With r2SCAN+D3(BJ), we obtain for PbSnO2 (No. 99) a volume per atom of 18.2 Å3/atom.